Calculated properties

F dopant at the O site of amorphous Ga-Zn-O with cation ratio Ga:Zn = 2:1, at E$_{F}$ = E$_{CBM}$, against ½F$_{2}$ and ½O$_{2}$
functional: DD-PBE0
remark: a learned potential made the glass; not checked against measurements
site-to-site standard deviation of the formation energy in charge state +1: 0.42 eV
site-to-site standard deviation of the formation energy in charge state -1: 0.57 eV

interstitial O in amorphous InGaZnO4 of low density (4.75 g/cm³), Fermi level at the conduction band minimum, against ½O2
functional: DD-PBE0
remark: a learned potential made the glass; not checked against measurements, and a related check on crystals missed
site-to-site standard deviation of the formation energy in charge state -2: 0.38 eV

oxygen vacancy in amorphous In–La–O (In:La = 5:1), E$_{F}$ at the CBM, referenced to ½O$_{2}$
functional: r2SCAN meta-GGA
remark: a learned potential made the glass; not checked against measurements
site-to-site standard deviation of the formation energy in charge state +2: 0.52 eV